NiPt4Co (P4/mmm, no. 123), +2.25% uniaxial deformation along [100], cell otherwise fixed by DFT (r2SCAN) → lowest optical phonon at the zone centre (negative if imaginary) 33.92 cm⁻¹
AlGa2PAs2 (I-4m2), +1% uniaxial strain along [100] by DFT (r2SCAN) → lowest optical phonon at the zone centre (negative if imaginary) 88.54 cm⁻¹, mean electronic relative permittivity 9.658, long-wavelength refractive index (mean over directions) 3.108
SnGe3 (R-3m, no. 166), uniaxial [11-20] strain of +3% by DFT (r2SCAN) → lowest optical phonon at the zone centre (negative if imaginary) 39.89 cm⁻¹
ZnPtAgTa (I-4m2, no. 119), in the unit cell of TaRhPtZn by DFT (PBEsol) → lowest optical phonon at the zone centre (negative if imaginary) 127.8 cm⁻¹